Computed values

| Formula | Symmetry | Theory | Hill-averaged shear modulus G_H [GPa] | Modulus of elasticity (Hill average) [GPa] | Elastic stiffness c11 [GPa] | Elastic stiffness c12 [GPa] | Elastic stiffness c44 [GPa] | Poisson's ratio (Voigt–Reuss–Hill average) |
|---|---|---|---|---|---|---|---|---|
| cubic ZnRb2F6 | Fm-3m | DFT-PBEsol | 6.42 | 17.28 | 26.65 | 14.76 | 6.76 | 0.346 |